Relaxed structures from a DFT study of interstitial Pd in HfZrO4 (P-1)

They can include metastable forms and reference structures, such as a clean host or a free molecule. Learned potentials proposed many of the starting structures, and made any amorphous part.

A periodic cell (Hf12O48PdZr12, charge +3, net moment 1 μB), relaxed in HSE06 with forces of up to 0.15 eV/Å left:
73
Lattice="-6.0065 5.1987 -5.2178 -6.0416 -5.2094 -5.2139 -3.3502 0.0228 10.493" pbc="T T T"
O -8.564 -0.88 -6.98
Zr -10.279 0.222 -6.709
Hf -7.411 -2.421 -6.268
Hf -7.361 2.787 -6.282
O -9.086 1.745 -6.013
O -10.988 -1.26 -5.267
O -6.312 -3.948 -5.071
O -11.388 1.294 -5.086
O -6.225 1.261 -5.121
O -8.126 -1.744 -4.377
O -8.074 3.472 -4.389
Hf -9.85 -2.789 -4.105
Hf -9.802 2.421 -4.12
Zr -6.932 -0.224 -3.679
Zr -11.985 -0.106 -3.669
O -8.646 0.881 -3.408
O -5.346 -1.343 -2.704
O -5.354 3.853 -2.691
O -10.459 -1.312 -2.635
O -5.858 -3.854 -2.465
O -10.968 1.373 -2.499
O -5.814 1.356 -2.482
O -2.474 -0.856 -1.809
O -7.644 -0.845 -1.773
O -12.755 -0.904 -1.698
O -7.641 4.345 -1.717
Zr -9.359 0.225 -1.532
Zr -4.243 0.211 -1.51
Hf -6.483 -2.373 -1.071
Hf -6.451 2.789 -1.071
O -8.222 -3.435 -0.751
Hf -11.352 -2.363 -0.826
O -3.096 1.737 -0.787
O -8.24 1.774 -0.793
O -4.892 -1.249 -0.099
O -9.931 -1.212 0.028
O -10.633 1.233 0.074
O -5.407 1.287 0.143
O -12.319 -1.756 0.9
O -7.189 -1.716 0.863
Hf -9.211 2.382 0.926
O -7.283 3.48 0.895
Hf -8.868 -2.817 1.199
Zr -5.995 -0.23 1.519
Zr -11.205 -0.205 1.635
Zr -0.918 -0.201 1.555
O -7.806 0.934 1.808
O -7.732 -4.34 1.894
O -12.921 0.864 1.874
O -2.682 0.868 1.851
O -4.485 -1.306 2.52
O -9.594 -1.35 2.604
O -9.474 3.793 2.558
O -10.106 1.333 2.738
Pd -7.271 2.624 2.661
O -10.071 -3.87 2.803
O -5.03 1.433 2.766
O -6.823 -0.831 3.431
Zr -3.315 0.226 3.734
Zr -8.56 -4.942 3.806
Zr -8.579 0.131 3.773
Hf -5.687 -2.359 4.122
O -7.242 1.76 4.422
O -7.368 -3.454 4.46
O -4.091 -1.253 5.116
O -9.173 -1.271 5.191
O -9.112 3.946 5.179
O -4.423 1.287 5.421
O -6.329 -1.743 6.076
Hf -8.072 -2.801 6.395
Hf -8.068 2.444 6.391
Zr -5.199 -0.189 6.802
O -6.88 0.882 7.031

A periodic cell (Hf12O48PdZr12, charge +2), relaxed in HSE06 with forces of up to 0.15 eV/Å left:
73
Lattice="-6.0065 5.1987 -5.2178 -6.0416 -5.2094 -5.2139 -3.3502 0.0228 10.493" pbc="T T T"
O -8.551 -0.862 -7.032
Zr -10.276 0.217 -6.715
Hf -7.425 -2.412 -6.297
Hf -7.38 2.809 -6.268
O -9.105 1.748 -6.016
O -10.93 -1.278 -5.319
O -6.278 -3.948 -5.082
O -11.397 1.266 -5.075
O -6.295 1.264 -5.149
O -8.138 -1.76 -4.405
O -8.101 3.464 -4.387
Hf -9.858 -2.823 -4.111
Hf -9.832 2.385 -4.104
Hf -4.762 2.448 -4.128
Zr -12.051 -0.23 -3.68
Zr -6.948 -0.233 -3.711
O -8.644 0.861 -3.415
O -10.475 -1.365 -2.701
O -5.326 -1.333 -2.741
O -5.344 3.865 -2.71
O -5.847 -3.846 -2.476
O -10.942 1.332 -2.47
O -5.777 1.343 -2.521
O -7.633 -0.872 -1.795
O -2.472 -0.84 -1.79
O -7.644 4.335 -1.769
O -12.753 -0.877 -1.742
Zr -9.352 0.205 -1.509
Zr -4.255 0.189 -1.512
Zr -14.427 0.232 -1.406
Hf -6.462 -2.386 -1.067
Hf -6.453 2.814 -1.078
O -8.181 -3.453 -0.772
O -8.182 1.732 -0.794
O -3.093 1.72 -0.821
O -10.045 -1.262 -0.097
O -4.889 -1.257 -0.096
O -10.507 1.271 0.119
O -5.389 1.255 0.133
O -12.392 -1.746 0.822
O -7.185 3.455 0.831
O -7.189 -1.715 0.855
Hf -8.895 -2.797 1.119
Hf -8.908 2.388 1.087
Zr -11.25 -0.221 1.507
Zr -6.022 -0.189 1.549
Zr -0.926 -0.206 1.544
O -7.802 0.846 1.832
O -12.928 0.883 1.839
O -2.647 0.869 1.829
O -7.767 -4.344 1.858
O -9.655 -1.335 2.487
O -4.502 -1.345 2.555
O -9.467 3.83 2.606
O -10.17 1.395 2.703
O -10.015 -3.853 2.827
O -4.953 1.331 2.779
O -6.86 -0.891 3.504
Zr -8.764 0.203 3.584
Zr -3.332 0.233 3.747
Hf -5.519 -2.449 4.164
Hf -5.52 2.836 4.151
O -7.33 1.719 4.419
O -7.277 -3.443 4.495
O -9.225 -1.27 5.118
O -3.985 -1.265 5.184
O -9.129 3.948 5.192
Pd -6.817 0.007 5.267
O -4.403 1.294 5.412
O -6.298 -1.705 6.116
Hf -8.11 -2.817 6.379
Zr -4.868 -0.176 6.943
O -6.772 0.909 7.027

A periodic cell (Hf12O48PdZr12, charge +1, net moment 1 μB), relaxed in HSE06 with forces of up to 0.18 eV/Å left:
73
Lattice="-6.0065 5.1987 -5.2178 -6.0416 -5.2094 -5.2139 -3.3502 0.0228 10.493" pbc="T T T"
O -8.566 -0.862 -7.049
Zr -10.304 0.17 -6.731
Hf -7.417 -2.386 -6.357
Hf -7.125 2.79 -6.139
O -8.951 1.629 -5.928
O -10.928 -1.271 -5.304
O -6.363 -3.97 -5.164
O -11.359 1.269 -5.109
O -6.18 1.263 -5.04
O -8.108 -1.741 -4.413
O -8.035 3.436 -4.358
Hf -9.831 -2.815 -4.093
Hf -9.811 2.384 -4.099
Zr -12.041 -0.214 -3.668
Zr -6.955 -0.212 -3.673
O -8.641 0.888 -3.36
O -5.412 -1.335 -2.758
O -10.471 -1.341 -2.696
O -5.313 3.846 -2.673
O -5.859 -3.861 -2.518
O -5.793 1.345 -2.453
O -10.956 1.355 -2.463
O -7.67 -0.863 -1.768
O -7.623 4.339 -1.756
O -12.762 -0.851 -1.748
O -2.414 -0.794 -1.686
Zr -14.485 0.228 -1.499
Zr -9.375 0.231 -1.476
Zr -4.242 0.229 -1.485
Hf -6.478 -2.384 -1.088
Hf -6.463 2.802 -1.049
O -8.199 -3.458 -0.789
O -8.196 1.742 -0.752
O -3.094 1.771 -0.812
O -10.025 -1.254 -0.081
O -4.866 -1.285 -0.119
O -5.357 1.262 0.146
O -10.516 1.294 0.184
O -7.186 -1.733 0.818
O -12.287 -1.763 0.878
O -7.183 3.467 0.855
Hf -8.919 -2.794 1.114
Hf -8.905 2.393 1.154
Zr -11.14 -0.22 1.55
Zr -6.007 -0.222 1.542
Zr -0.897 -0.218 1.565
O -12.971 0.799 1.748
O -7.759 -4.33 1.821
O -7.713 0.872 1.834
O -2.619 0.862 1.815
O -9.589 -1.336 2.519
O -4.427 -1.346 2.528
O -9.522 3.871 2.584
O -10.07 -3.838 2.738
Pd -12.365 2.611 2.667
O -9.97 1.344 2.824
O -4.912 1.35 2.761
O -6.74 -0.877 3.426
Zr -8.428 0.221 3.738
Zr -3.341 0.224 3.734
Hf -5.572 -2.375 4.165
Hf -5.552 2.824 4.158
O -7.348 -3.424 4.422
O -7.275 1.751 4.478
O -9.202 -1.254 5.106
O -4.023 -1.26 5.175
O -9.019 3.98 5.231
O -4.454 1.28 5.369
O -6.43 -1.62 5.993
Hf -8.257 -2.779 6.205
Hf -7.965 2.395 6.423
Zr -5.078 -0.161 6.796
O -6.816 0.871 7.114

A periodic cell (Hf12O48PdZr12), relaxed in HSE06 with forces of up to 0.18 eV/Å left:
73
Lattice="-6.0065 5.1987 -5.2178 -6.0416 -5.2094 -5.2139 -3.3502 0.0228 10.493" pbc="T T T"
O -8.543 -0.859 -7.057
Zr -10.279 0.195 -6.755
Hf -7.399 -2.398 -6.35
Hf -7.297 2.847 -6.23
O -9.053 1.714 -6.017
O -10.925 -1.262 -5.33
O -6.333 -3.947 -5.147
O -11.392 1.265 -5.111
O -6.244 1.26 -5.092
O -8.111 -1.743 -4.418
O -8.079 3.451 -4.375
Hf -9.833 -2.816 -4.121
Hf -9.831 2.378 -4.133
Zr -12.048 -0.218 -3.682
Zr -6.941 -0.217 -3.701
O -8.652 0.868 -3.411
O -10.477 -1.349 -2.722
O -5.367 -1.344 -2.748
O -5.346 3.815 -2.696
O -5.862 -3.85 -2.505
O -5.826 1.326 -2.491
O -10.958 1.363 -2.495
O -7.664 -0.874 -1.797
O -7.634 4.336 -1.783
O -12.753 -0.86 -1.746
O -2.446 -0.766 -1.702
Zr -14.484 0.223 -1.479
Zr -9.379 0.212 -1.514
Zr -4.234 0.224 -1.517
Hf -6.479 -2.384 -1.095
Hf -6.458 2.804 -1.076
O -8.196 -3.48 -0.798
O -8.182 1.738 -0.793
O -3.093 1.782 -0.816
O -10.042 -1.319 -0.118
O -4.896 -1.276 -0.123
O -10.454 1.186 0.092
O -5.365 1.271 0.118
O -12.312 -1.831 0.84
O -7.221 -1.724 0.788
O -7.196 3.478 0.824
Hf -8.933 -2.825 1.099
Hf -8.925 2.403 1.109
Zr -11.186 -0.311 1.494
Zr -6.034 -0.219 1.507
Zr -0.886 -0.219 1.539
O -13.11 0.62 1.695
O -7.739 -4.31 1.838
O -7.736 0.887 1.815
O -2.618 0.867 1.797
Pd -11.748 2.305 1.943
O -9.601 -1.344 2.488
O -4.457 -1.34 2.5
O -9.455 3.927 2.567
O -10.061 -3.833 2.746
O -4.925 1.337 2.732
O -10.004 1.371 2.791
O -6.787 -0.901 3.36
Zr -8.467 0.224 3.712
Zr -3.345 0.217 3.706
Hf -5.593 -2.356 4.127
Hf -5.568 2.786 4.129
O -7.31 -3.433 4.453
O -7.291 1.709 4.455
O -9.2 -1.259 5.104
O -4.028 -1.29 5.123
O -9.087 3.966 5.2
O -4.452 1.244 5.347
O -6.521 -1.448 5.902
Hf -8.186 -2.775 6.278
Hf -8.035 2.372 6.375
Zr -5.108 -0.191 6.814
O -6.832 0.916 7.12

A periodic cell (Hf12O48PdZr12, charge -1, net moment 1 μB), relaxed in HSE06 with forces of up to 0.21 eV/Å left:
73
Lattice="-6.0065 5.1987 -5.2178 -6.0416 -5.2094 -5.2139 -3.3502 0.0228 10.493" pbc="T T T"
O -8.546 -0.85 -7.05
Zr -10.29 0.206 -6.764
Hf -7.403 -2.403 -6.361
Hf -7.302 2.812 -6.286
O -9.053 1.685 -5.984
O -10.927 -1.256 -5.331
O -6.346 -3.95 -5.149
O -11.4 1.269 -5.11
O -6.232 1.256 -5.08
O -8.116 -1.738 -4.413
O -8.078 3.447 -4.388
Hf -9.832 -2.814 -4.117
Hf -9.826 2.378 -4.131
Zr -12.049 -0.218 -3.676
Zr -6.945 -0.205 -3.701
O -8.651 0.876 -3.397
O -5.377 -1.327 -2.751
O -10.468 -1.347 -2.718
O -5.352 3.815 -2.693
O -5.872 -3.84 -2.507
O -5.837 1.336 -2.484
O -10.958 1.365 -2.492
O -7.665 -0.87 -1.792
O -7.636 4.337 -1.786
O -12.735 -0.849 -1.736
O -2.449 -0.747 -1.678
Zr -14.494 0.215 -1.469
Zr -9.378 0.219 -1.504
Zr -4.234 0.233 -1.521
Hf -6.486 -2.385 -1.097
Hf -6.466 2.808 -1.07
O -8.198 -3.483 -0.803
O -8.183 1.739 -0.785
O -3.098 1.797 -0.814
O -10.029 -1.306 -0.11
O -4.897 -1.28 -0.132
O -10.458 1.199 0.092
O -5.359 1.278 0.114
O -7.225 -1.733 0.777
O -7.196 3.481 0.83
O -12.299 -1.822 0.852
Hf -8.943 -2.837 1.103
Hf -8.944 2.401 1.137
Zr -11.173 -0.278 1.522
Zr -6.029 -0.224 1.489
Zr -0.89 -0.232 1.523
O -13.144 0.596 1.675
O -7.735 -4.312 1.837
O -7.701 0.887 1.801
O -2.62 0.866 1.791
Pd -11.852 2.275 1.939
O -9.596 -1.36 2.496
O -4.44 -1.337 2.497
O -9.397 3.924 2.586
O -4.922 1.341 2.733
O -10.057 -3.842 2.751
O -9.885 1.318 2.815
O -6.775 -0.929 3.301
Zr -8.42 0.204 3.737
Zr -3.352 0.215 3.709
Hf -5.594 -2.347 4.142
Hf -5.551 2.794 4.147
O -7.319 -3.426 4.444
O -7.269 1.716 4.465
O -9.23 -1.262 5.102
O -4.017 -1.294 5.115
O -9.087 3.956 5.196
O -4.448 1.239 5.346
O -6.591 -1.36 5.8
Hf -8.197 -2.75 6.262
Hf -8.027 2.379 6.377
Zr -5.126 -0.257 6.83
O -6.837 0.924 7.134

A periodic cell (Hf12O48PdZr12, charge -2), relaxed in HSE06 with forces of up to 0.17 eV/Å left:
73
Lattice="-6.0065 5.1987 -5.2178 -6.0416 -5.2094 -5.2139 -3.3502 0.0228 10.493" pbc="T T T"
O -8.562 -0.829 -7.063
Zr -10.253 0.273 -6.839
Hf -7.503 2.753 -6.364
Hf -7.381 -2.37 -6.337
O -9.056 1.574 -5.777
O -10.944 -1.231 -5.314
O -6.447 -3.857 -5.191
O -6.257 1.237 -5.075
O -11.443 1.31 -5.068
O -8.164 -1.679 -4.447
O -8.162 3.504 -4.428
Hf -9.851 -2.783 -4.134
Hf -9.822 2.371 -4.065
Zr -6.919 -0.255 -3.683
Zr -12.059 -0.193 -3.675
O -8.605 0.912 -3.306
O -5.379 -1.382 -2.715
O -10.484 -1.314 -2.7
O -5.428 3.721 -2.665
O -5.878 -3.859 -2.477
O -5.839 1.285 -2.46
O -10.959 1.352 -2.451
O -12.82 -0.888 -1.78
O -7.684 -0.894 -1.781
O -2.56 -0.875 -1.835
O -7.658 4.341 -1.813
Zr -9.366 0.246 -1.476
Zr -4.262 0.206 -1.511
Hf -6.473 -2.384 -1.07
Hf -6.463 2.83 -1.066
O -3.112 1.781 -0.85
O -8.209 -3.445 -0.779
O -8.178 1.743 -0.757
O -4.914 -1.26 -0.102
O -10.023 -1.213 -0.083
O -5.379 1.294 0.135
O -10.49 1.348 0.163
O -7.241 -1.697 0.83
Pd -13.44 -0.384 0.812
O -7.212 3.524 0.813
O -12.105 -2.027 0.995
Hf -8.974 -2.787 1.114
Hf -8.91 2.439 1.127
Zr -6.04 -0.19 1.524
Zr -0.851 -0.196 1.463
Zr -11.088 -0.071 1.639
O -7.786 -4.299 1.828
O -7.726 0.921 1.824
O -2.611 0.923 1.788
O -12.449 1.611 2.313
O -4.469 -1.31 2.513
O -9.615 3.897 2.472
O -9.552 -1.312 2.554
O -10.123 -3.811 2.717
O -4.927 1.394 2.74
O -9.936 1.364 2.81
O -6.733 -0.789 3.412
Zr -8.553 -4.929 3.74
Zr -3.328 0.248 3.684
Zr -8.457 0.225 3.775
Hf -5.586 -2.322 4.138
Hf -5.556 2.834 4.182
O -7.37 -3.292 4.323
O -7.296 1.765 4.473
O -9.316 3.894 5.042
O -3.985 -1.241 5.1
O -9.172 -1.24 5.153
O -4.449 1.261 5.318
O -6.365 -1.588 5.929
Hf -7.986 -2.889 6.329
Hf -8.049 2.313 6.385
Zr -5.148 -0.205 6.733
O -6.919 0.81 7.068

A periodic cell (Hf12O48PdZr12, charge -3, net moment 1 μB), relaxed in HSE06 with forces of up to 0.19 eV/Å left:
73
Lattice="-6.0065 5.1987 -5.2178 -6.0416 -5.2094 -5.2139 -3.3502 0.0228 10.493" pbc="T T T"
O -8.533 -0.844 -6.952
Zr -10.232 0.239 -6.83
Hf -7.363 -2.393 -6.303
Hf -7.517 2.742 -6.333
O -9.051 1.559 -5.734
O -10.953 -1.255 -5.277
O -6.447 -3.877 -5.151
O -6.262 1.22 -5.037
O -11.448 1.303 -5.048
O -8.154 -1.708 -4.39
O -8.178 3.494 -4.391
Hf -9.851 -2.793 -4.097
Hf -4.707 2.301 -4.081
Hf -9.829 2.351 -4.039
Zr -12.067 -0.214 -3.665
Zr -6.92 -0.268 -3.645
O -8.61 0.898 -3.267
O -5.381 -1.396 -2.68
O -10.477 -1.317 -2.671
O -5.439 3.698 -2.619
O -5.894 -3.878 -2.458
O -10.97 1.334 -2.43
O -5.846 1.27 -2.426
O -12.841 -0.945 -1.833
O -2.565 -0.876 -1.802
O -7.668 4.325 -1.782
O -7.683 -0.905 -1.741
Zr -14.546 0.236 -1.469
Zr -4.265 0.2 -1.481
Zr -9.383 0.227 -1.44
Hf -6.467 -2.405 -1.044
Hf -6.475 2.813 -1.031
O -8.212 -3.453 -0.755
O -3.112 1.768 -0.814
O -8.177 1.712 -0.725
O -4.913 -1.27 -0.074
O -10.012 -1.248 -0.061
O -5.381 1.28 0.17
O -10.498 1.375 0.166
Pd -13.442 -0.353 0.798
O -7.234 3.508 0.822
O -7.233 -1.711 0.865
O -12.123 -2.046 1.031
Hf -8.981 -2.786 1.151
Hf -8.934 2.409 1.153
Zr -0.843 -0.213 1.494
Zr -6.046 -0.2 1.559
Zr -11.151 -0.074 1.691
O -7.785 -4.308 1.829
O -2.619 0.903 1.816
O -7.726 0.908 1.854
O -12.458 1.638 2.365
O -4.474 -1.326 2.542
O -9.636 3.881 2.491
O -9.534 -1.33 2.601
O -10.134 -3.821 2.738
O -4.928 1.393 2.773
O -9.93 1.369 2.853
O -6.721 -0.773 3.452
Zr -3.332 0.245 3.716
Zr -8.467 0.213 3.805
Hf -5.587 -2.335 4.164
Hf -5.567 2.841 4.224
O -7.386 -3.272 4.317
O -7.304 1.759 4.505
O -3.988 -1.236 5.125
O -9.332 3.859 5.082
O -9.167 -1.252 5.197
O -4.456 1.255 5.347
O -6.365 -1.596 5.955
Hf -7.983 -2.9 6.345
Zr -5.15 -0.207 6.76
O -6.932 0.801 7.096

A periodic cell (Hf12O48PdZr12, charge -4), relaxed in HSE06 with forces of up to 0.14 eV/Å left:
73
Lattice="-6.0065 5.1987 -5.2178 -6.0416 -5.2094 -5.2139 -3.3502 0.0228 10.493" pbc="T T T"
O -8.517 -0.834 -6.943
Zr -10.228 0.218 -6.847
Hf -7.354 -2.398 -6.301
Hf -7.511 2.749 -6.328
O -9.047 1.566 -5.745
O -10.954 -1.272 -5.267
O -6.426 -3.877 -5.141
O -11.44 1.314 -5.057
O -6.268 1.22 -5.027
O -8.156 -1.708 -4.387
O -8.178 3.49 -4.394
Hf -9.856 -2.791 -4.084
Hf -4.71 2.3 -4.056
Hf -9.823 2.348 -4.047
Zr -12.07 -0.227 -3.699
Zr -6.924 -0.276 -3.637
O -8.618 0.898 -3.26
O -5.379 -1.408 -2.677
O -10.481 -1.289 -2.647
O -5.449 3.675 -2.591
O -5.899 -3.878 -2.457
O -10.986 1.331 -2.429
O -5.853 1.252 -2.419
O -12.939 -1.068 -2.025
O -2.565 -0.878 -1.799
O -7.688 4.317 -1.805
O -7.688 -0.915 -1.744
Zr -14.482 0.212 -1.497
Zr -4.26 0.196 -1.474
Zr -9.411 0.219 -1.43
Hf -6.466 -2.406 -1.039
Hf -6.5 2.809 -1.037
Hf -11.659 -2.264 -0.901
O -8.201 -3.458 -0.75
O -3.111 1.765 -0.812
O -8.176 1.683 -0.723
O -4.91 -1.263 -0.074
O -9.939 -1.266 -0.019
O -5.383 1.282 0.173
O -10.475 1.411 0.168
O -7.269 3.534 0.746
Pd -13.398 -0.38 0.751
O -7.214 -1.705 0.882
Hf -8.976 -2.784 1.165
O -12.104 -2.097 1.153
Hf -8.931 2.416 1.153
Zr -0.825 -0.216 1.499
Zr -6.042 -0.182 1.57
Zr -11.165 -0.089 1.662
O -7.765 -4.303 1.802
O -2.618 0.912 1.811
O -7.718 0.929 1.868
O -12.463 1.625 2.355
O -4.482 -1.328 2.538
O -9.662 3.876 2.481
O -9.521 -1.329 2.618
O -10.124 -3.831 2.742
O -4.918 1.426 2.772
O -9.927 1.375 2.854
O -6.706 -0.734 3.474
Zr -3.343 0.275 3.713
Zr -8.469 0.23 3.819
Hf -5.593 -2.327 4.158
O -7.414 -3.223 4.256
O -7.306 1.776 4.543
O -3.996 -1.217 5.117
O -9.322 3.867 5.091
O -9.167 -1.246 5.205
O -4.459 1.271 5.352
O -6.361 -1.611 5.958
Hf -7.976 -2.925 6.324
Zr -5.152 -0.195 6.751
O -6.952 0.773 7.099

A periodic cell (Hf12O48PdZr12, charge +4), relaxed in DD-RSH-CAM with forces of up to 0.12 eV/Å left:
73
Lattice="-6.0065 5.1987 -5.2178 -6.0416 -5.2094 -5.2139 -3.3502 0.0228 10.493" pbc="T T T"
O -8.625 -1.008 -7.142
Zr -10.225 0.198 -6.654
Hf -7.397 -2.431 -6.321
Hf -7.292 2.738 -5.991
O -8.999 1.582 -5.849
O -10.885 -1.275 -5.342
O -6.26 -3.918 -5.102
O -11.365 1.28 -5.053
O -6.155 1.267 -5.018
O -8.127 -1.695 -4.503
O -8.138 3.546 -4.373
Hf -4.84 -2.773 -4.178
Hf -9.806 -2.835 -4.131
Hf -9.828 2.377 -4.074
Zr -12.006 -0.197 -3.671
Zr -6.924 -0.24 -3.719
O -8.57 0.908 -3.365
O -5.363 -1.344 -2.753
O -10.468 -1.333 -2.723
O -5.298 3.864 -2.737
O -5.729 -3.885 -2.495
O -5.726 1.317 -2.465
O -10.881 1.336 -2.389
O -2.585 -1.303 -1.989
O -12.85 -0.959 -1.867
O -7.65 -0.959 -1.876
O -7.622 4.301 -1.834
Zr -9.263 0.147 -1.576
Zr -4.242 0.179 -1.517
Zr -14.39 0.288 -1.429
Hf -6.428 -2.403 -1.081
Hf -6.376 2.834 -1.147
O -2.974 1.567 -0.754
O -8.169 1.701 -0.794
O -8.112 -3.503 -0.73
O -4.873 -1.28 -0.13
O -10.037 -1.17 -0.099
O -5.341 1.279 0.114
O -10.597 1.475 0.458
O -7.131 3.567 0.713
O -12.373 -1.644 0.757
O -7.197 -1.638 0.758
Hf -8.682 2.438 1.002
Hf -8.817 -2.78 1.105
Zr -5.996 -0.177 1.513
Zr -11.108 -0.364 1.574
Zr -0.87 -0.184 1.559
O -7.69 -4.26 1.908
O -7.749 0.935 1.9
O -2.529 0.961 1.87
O -12.716 1.15 1.916
Pd -11.341 2.512 1.964
O -9.753 3.703 2.34
O -9.589 -1.383 2.529
O -4.49 -1.318 2.471
O -4.887 1.358 2.733
O -10.024 -3.938 2.78
O -10.189 1.278 2.973
O -6.794 -0.9 3.4
Zr -3.28 0.264 3.691
Zr -8.408 0.231 3.771
Hf -5.549 -2.314 4.07
Hf -5.547 2.847 4.116
O -7.246 -3.48 4.532
O -7.21 1.674 4.522
O -4.05 -1.179 5.045
O -9.153 -1.258 5.125
O -9.105 3.979 5.156
O -4.394 1.402 5.346
O -6.381 -1.584 5.997
Hf -7.956 2.406 6.394
Zr -5.045 0.032 6.685
O -6.742 0.944 7.157

A periodic cell (Hf12O48PdZr12, charge +3, net moment 1 μB), relaxed in DD-RSH-CAM with forces of up to 0.11 eV/Å left:
73
Lattice="-6.0065 5.1987 -5.2178 -6.0416 -5.2094 -5.2139 -3.3502 0.0228 10.493" pbc="T T T"
O -8.585 -0.906 -7.007
Zr -10.275 0.225 -6.708
Hf -7.414 -2.421 -6.269
Hf -7.36 2.785 -6.284
O -9.07 1.723 -5.989
O -10.999 -1.26 -5.277
O -6.298 -3.948 -5.064
O -11.374 1.298 -5.079
O -6.213 1.261 -5.112
O -8.143 -1.723 -4.401
O -8.088 3.498 -4.414
Hf -9.851 -2.788 -4.101
Hf -9.797 2.421 -4.119
Zr -6.937 -0.226 -3.68
Zr -11.983 -0.101 -3.669
O -8.626 0.905 -3.382
O -5.36 -1.339 -2.711
O -5.369 3.855 -2.702
O -10.467 -1.302 -2.642
O -5.844 -3.858 -2.458
O -10.955 1.371 -2.494
O -5.798 1.353 -2.471
O -7.66 -0.867 -1.795
O -2.488 -0.879 -1.836
O -12.76 -0.91 -1.715
O -7.658 4.325 -1.737
Zr -9.356 0.225 -1.535
Zr -4.239 0.208 -1.51
Hf -6.486 -2.375 -1.073
Hf -6.455 2.789 -1.071
Hf -11.358 -2.364 -0.831
O -3.082 1.71 -0.761
O -8.229 1.755 -0.772
O -8.208 -3.46 -0.729
O -4.906 -1.249 -0.105
O -9.942 -1.216 0.021
O -10.621 1.237 0.08
O -5.398 1.288 0.15
O -7.2 -1.701 0.841
O -12.331 -1.738 0.877
Hf -9.205 2.383 0.929
O -7.275 3.482 0.896
Hf -8.866 -2.817 1.198
Zr -6.003 -0.231 1.52
Zr -11.208 -0.205 1.638
Zr -0.922 -0.199 1.555
O -7.802 0.941 1.824
O -7.715 -4.32 1.913
O -12.904 0.887 1.897
O -2.667 0.891 1.877
O -4.498 -1.3 2.512
O -9.606 -1.348 2.599
O -9.478 3.788 2.555
O -10.099 1.323 2.744
Pd -7.271 2.624 2.661
O -10.058 -3.878 2.81
O -5.024 1.436 2.77
O -6.84 -0.851 3.412
Zr -3.312 0.225 3.735
Zr -8.552 -4.941 3.806
Zr -8.581 0.125 3.773
Hf -5.689 -2.357 4.124
O -7.25 1.756 4.422
O -7.356 -3.469 4.481
O -4.094 -1.258 5.114
O -9.188 -1.274 5.185
O -9.121 3.946 5.173
O -4.42 1.292 5.423
O -6.344 -1.718 6.053
Hf -8.068 -2.799 6.398
Hf -8.066 2.445 6.39
Zr -5.202 -0.189 6.799
O -6.863 0.903 7.053

A periodic cell (Hf12O48PdZr12, charge +2), relaxed in DD-RSH-CAM with forces of up to 0.20 eV/Å left:
73
Lattice="-6.0065 5.1987 -5.2178 -6.0416 -5.2094 -5.2139 -3.3502 0.0228 10.493" pbc="T T T"
O -8.567 -0.893 -7.061
Zr -10.266 0.216 -6.711
Hf -7.43 -2.413 -6.291
Hf -7.384 2.812 -6.271
O -9.087 1.722 -5.995
O -10.943 -1.279 -5.328
O -6.262 -3.946 -5.075
O -11.384 1.267 -5.066
O -6.288 1.268 -5.143
O -8.154 -1.734 -4.428
O -8.116 3.488 -4.411
Hf -9.853 -2.824 -4.115
Hf -9.826 2.383 -4.109
Zr -12.062 -0.227 -3.684
Zr -6.953 -0.234 -3.712
O -8.626 0.886 -3.387
O -10.493 -1.361 -2.711
O -5.343 -1.333 -2.749
O -5.363 3.868 -2.719
O -5.829 -3.85 -2.467
O -10.923 1.33 -2.462
O -5.757 1.344 -2.509
O -12.765 -0.891 -1.767
O -7.649 -0.898 -1.819
O -2.488 -0.859 -1.816
O -7.66 4.311 -1.796
Zr -9.343 0.201 -1.504
Zr -4.25 0.183 -1.508
Zr -14.424 0.227 -1.409
Hf -6.467 -2.386 -1.064
Hf -6.461 2.815 -1.072
O -8.168 1.707 -0.769
O -3.078 1.695 -0.806
O -8.166 -3.477 -0.749
O -10.058 -1.265 -0.103
O -4.903 -1.261 -0.106
O -10.495 1.276 0.125
O -5.376 1.26 0.142
O -12.404 -1.723 0.806
O -7.203 -1.692 0.84
O -7.2 3.479 0.811
Hf -8.89 -2.798 1.114
Hf -8.903 2.389 1.088
Zr -11.255 -0.216 1.504
Zr -6.028 -0.183 1.545
Zr -0.938 -0.203 1.54
O -7.751 -4.314 1.885
O -12.914 0.899 1.865
O -7.79 0.863 1.856
O -2.631 0.896 1.854
O -9.66 -1.329 2.486
O -4.523 -1.345 2.545
O -9.48 3.833 2.599
O -10.155 1.386 2.712
O -10.011 -3.857 2.829
O -4.936 1.332 2.787
O -6.853 -0.886 3.51
Zr -8.753 0.207 3.591
Zr -3.325 0.233 3.749
Hf -5.521 -2.451 4.172
Hf -5.53 2.841 4.151
O -7.323 1.718 4.431
O -7.267 -3.467 4.511
O -9.236 -1.269 5.111
O -3.993 -1.268 5.177
O -9.139 3.945 5.188
Pd -6.817 0.008 5.266
O -4.393 1.292 5.419
O -6.305 -1.699 6.101
Hf -8.099 -2.818 6.381
Hf -8.109 2.472 6.358
Zr -4.875 -0.184 6.94
O -6.777 0.904 7.02
